DFT results

Within optB88-vdW//rev-vdW-DF2, the reaction Rh(CH2CHCH2)(CO)2(g) + 7/2 H2(g) → Rh(s) + 2 CO(g) + 3 CH4(g) (remark: this method missed its lab check, putting depositions too far uphill) is found to have a reaction energy without zero-point or thermal corrections of -2.18 eV, a reaction free energy at 200 °C with each gas at 1 bar of -2.20 eV, a reaction free energy at 300 °C with each gas at 1 bar of -2.29 eV and a reaction free energy at 400 °C with each gas at 1 bar of -2.36 eV. Within rev-vdW-DF2, NH$_{2}$ on EtCp-precovered Mo(110) (2.3 EtCp/nm²) (periodic surface cell of 1.75 square nanometres) (remark: this method missed its lab check on clean surfaces) is found to have a formation energy w.r.t. NH$_{3}$(g) + H$_{2}$(g) of -0.94 eV. the aqueous equilibrium [Ce(HO2)2(H2O)5]²⁺ ⇌ [Ce(HO2)(O2)(H2O)5]⁺ + H⁺ (ligand, in any protonation state: peroxide) was studied in LC-ωPBE-D3(BJ)/SMD//B3LYP-D4 with no outer waters and a literature proton hydration energy (remark: the same calculation in ωB97M-V/SMD missed its lab check; the method's mean absolute error on like measurements is 4.1 log units), where its acid dissociation exponent at 25 °C equals -1.3. a (001)-oriented polar orthorhombic HfO$_{2}$ film (space group Pca2_1) between two short-circuited RuAl(110) electrodes (8 cation layers thick, CsCl-type RuAl strained to match the film, abrupt interfaces, single domain, polarization referenced to cubic fluorite) was studied in TASK on r2SCAN+rVV10 geometries (remark: the same calculation in r2SCAN+rVV10 missed its lab check; includes any change in the interface's bonding), where its ΔΦ$_{B}$ for electrons (P away from electrode − P toward electrode) equals -0.70 eV. Within HSE06 ΔSCF, an O atom (bonded to 2 Zn at 1.97 to 2.05 Å and 2 In at 2.15 to 2.30 Å; 2.7 Å from the defect's centre; 6.9 Å into the amorphous InGaZnO4 from the interface) at an O vacancy with added F (charge +1; 6.0 Å into the amorphous InGaZnO4 from the interface) in a stack of amorphous Al$_{2}$O$_{3}$ on an amorphous InGaZnO$_{4}$ substrate (remark: atoms' shifts narrowly missed their lab check; one small model of the interface; includes a wider rearrangement of the stack) is found to have an O 1s BE shift (reference: mean peak position inside the amorphous InGaZnO$_{4}$, defect absent) of 0.18 eV. The etch step *PdBr + *Br → PdBr2(g) (the Pd is an adatom, and takes Br from the terrace) on Pd(111) with a terrace Br density of 1.0 per nm² (in-plane supercell area: 1.05 nm2) was studied in transition-state theory on r2SCAN+rVV10 (remark: not checked against measurements; a higher saddle may lie on the way; another form of the site takes a further ligand with no barrier; r2SCAN+rVV10's magnetism here may be an artefact; the products lie above the transition state; the saddle may be that of another motion), where its log10 k for crossing the barrier at 25 °C (k in s⁻¹) equals 11.7, its log10 k for crossing the barrier at 250 °C (k in s⁻¹) equals 12.0 and its log10 k for crossing the barrier at 600 °C (k in s⁻¹) equals 12.1. Within HISS, the vacancy–Mg complex (V$_{Si}$–Mg$_{Si}$) in 4H-SiC [P6$_{3}$mc] (kk configuration on Si sites, total magnetic moment 0 μ_B for q = 0 and 1 μ_B for q = -1, metastable configuration for q = 0) (remark: the same atoms are lower as another defect; may be a broken-symmetry spin state; such values missed their lab check) is found to have an energy released on relaxing charge state 0 from the equilibrium geometry of charge state -1 to its own of 0.43 eV, a HR factor, q = 0, starting at the q = -1 geometry of 7.0, an effective phonon energy ħΩ in charge state 0, along the 0/-1 configuration coordinate of 55 meV, an energy released on relaxing charge state -1 from the equilibrium geometry of charge state 0 to its own of 0.51 eV, a HR factor, q = -1, starting at the q = 0 geometry of 7.6 and an effective phonon energy ħΩ in charge state -1, along the 0/-1 configuration coordinate of 61 meV. Within rev-vdW-DF2, the band of the O-H stretch of OH bonded to Zn (one mode per cell) at the reacting site before the step Zn-O-H* + HfCl4 → Zn-O-HfCl3* + HCl (earlier: ZnMe2 binds at O-H and loses Me as CH4, then H2O replaces the grafted group's Me with OH, releasing CH4) on OH-terminated α-cristobalite SiO$_{2}$(101) with 4.9 single Si-OH groups per nm² (slab model with a cell area of 1.6 nm²) (remark: such values missed their lab check in r2SCAN+rVV10) is found to have a wave number (harmonic) of 3696 cm⁻¹. a single W adatom on Ru(0001) with Zr in a quarter of its top layer was studied in r2SCAN+rVV10 (remark: this method missed its lab check on metal adatoms; the added element's arrangement is assumed), where its energy change on adsorbing an isolated atom on the surface (negative if bound) equals -7.418 eV. the Ag(111) surface carrying 6.9 adsorbed nitrogen atoms per nm², with no termination before adsorption (in-plane supercell area: 0.86 nm2) was studied in r2SCAN+rVV10 (remark: a rebuilt layer, which a real surface needn't reach), where its number of broken back bonds per cell equals 12. The reaction PH2* → PH* + H* (decomposition of an adsorbed fragment; the group's H moves to a surface As atom that is three or more bonds from its site) at two bonded surface atoms (In-PH2 and As-H) on otherwise unpassivated InAs(110) surface (1.57 nm² simulation cell) was studied in RPBE//r2SCAN+rVV10 (remark: r2SCAN+rVV10 missed its lab check on barriers; the surface rearranged as it relaxed), where its E$_{a}$ equals 1.53 eV and its reverse activation energy equals 0.36 eV. Within transition-state theory on r2SCAN+rVV10, the etch step F2(g) → F (on a further Si) + F (on the site's neighbour Ge and a further Ge), with the surface's Ge-Ge parted (the first reaction of F2 near the Si-Ge back bond of (*Ge)2(*GeF)SiF) on F-covered Si$_{0.5}$Ge$_{0.5}$(100) surface (2×1, 1 F on each dimer atom) (at a site with one Si that starts bonded to F at 1.59, Ge at 2.38, Ge at 2.39 and Ge at 2.46 Å, 1.22 nm² cell) (remark: this method missed its lab check on barriers; another bond may react more easily; one random arrangement of the alloy) is found to have a base-10 logarithm of the reaction rate in s⁻¹ per unoccupied site, starting from the gaseous reactant at 1 Torr and 250 °C of 4.5 and a base-10 logarithm of the reaction rate in s⁻¹ per unoccupied site, starting from the gaseous reactant at 1 Torr and 600 °C of 4.0. Within rev-vdW-DF2 with HSE06 band edges, Gd on Li's site in ferroelectric LiNbO3 [R3c] (with the pure elements as reservoirs) (remark: the guest's 4f shell is frozen; not checked against measurements) is found to have a formation energy (E$_{F}$ = E$_{g}$/2) of -4.06 eV and a favoured charge state with the Fermi energy at the middle of the band gap of 2 e. The La–Al complex (La$_{Zr}$–Al$_{Zr}$) in m-ZrO$_{2}$ (charge -2, atom: Zr with 7 O at 2.07 to 2.33 Å, 3.3 Å from the defect) was studied in r2SCAN ΔSCF (remark: such values missed their lab check, which had only other elements), where its Zr 3d core-level binding energy shift from the defect-free crystal equals -0.68 eV, its Zr 3d BE shift due to initial-state effects, relative to the perfect lattice equals -0.68 eV and its final-state term of the Zr 3d CLS (referenced to the defect-free bulk) equals 0.00 eV. the aqueous cleavage of the Ge-Si bond of GeH3-SiH3 (a cluster model of SiGe) by OH⁻ with N(CH3)4⁺ (3 further explicit waters, etchant at 1 mol/L, its parts already together, direct path with no adduct) was studied in LC-ωPBE-D3(BJ)/SMD//B3LYP-D4 (remark: this method missed its lab check), where its reactant-complex free energy at 25 °C, referenced to the free reactants equals 24.7 kJ/mol, its Gibbs energy at 25 °C of transition state 1 (Ge–O formation with Ge–Si scission) with respect to the infinitely separated reactants equals 116.3 kJ/mol, its relative Gibbs energy ΔG of the intermediate (bond cleaved, incoming group bound to the central atom, 25 °C, separated reactants as zero) equals 108.7 kJ/mol, its ΔG‡(TS2, H transfer) measured from the separated reactants at 25 °C equals 116.9 kJ/mol and its Gibbs free energy of the product complex relative to the separated reactants at 25 °C equals 20.9 kJ/mol. Within DD-PBE0 on HSE06 geometries, Lu on Hf's site in monoclinic HfO2 [P21/c] (charge 0, spin 1/2, about C1 symmetry) (remark: a lower, rearranged state exists) is found to have a N↑ − N↓ summed over all Hf atoms of -0.03 electrons, a N↑ − N↓ summed over all Lu atoms of 0.00 electrons and a N↑ − N↓ summed over all O atoms of 1.03 electrons.